DFT results

Within r2SCAN with spin-orbit coupling, Y2CuGaGe2 [Pmm2] is found to have a r2SCAN average energy separation of spin-split bands at the Fermi level of 8 meV.
Within r2SCAN with spin-orbit coupling, Hf8N5 [P-4m2] is found to have a r2SCAN average energy separation of spin-split bands at the Fermi level of 28 meV.
Within r2SCAN with spin-orbit coupling, ScHfN [P3m1] is found to have a r2SCAN average energy separation of spin-split bands at the Fermi level of 87 meV.
ScHf3N [P3m1] was studied in r2SCAN with spin-orbit coupling, where its r2SCAN average energy separation of spin-split bands at the Fermi level equals 56 meV.
Within r2SCAN with spin-orbit coupling, Y2Ga3Ge [Pmm2] is found to have a r2SCAN average energy separation of spin-split bands at the Fermi level of 5 meV.